Calculated properties

- wurtzite ZnO [P63mc], In on Zn's site next to a vacancy of O, charge +1: r²SCAN (remark: such values missed their lab check, which had only other elements) average change in zinc 2p binding energy from its perfect-crystal value for 3 atoms 2.4 Å from the defect center (initial-state approximation) 1.41 eV, Zn 2p binding energy shift relative to defect-free bulk in the initial-state approximation (single atom 3.2 Å from the defect centre) 0.49 eV